Computed values

1. ordered Cd0.5Zn0.5Te [Cm], (010) face, 11.1 Å thin film: HSE06@PBE theoretical smallest direct gap 2.167 eV
2. BiNbS2Se2 [Pm], 2D slab, 3 ML: HSE theoretical smallest direct gap 0.548 eV
3. InBNP [P3m1], (11-20) face, 6.8 Å thin film: HSE03 theoretical smallest direct gap 1.024 eV
4. ordered Sc0.5Al0.5N [P3m1], (11-20) face, 6.7 Å thin film: revPBE theoretical smallest direct gap 2.275 eV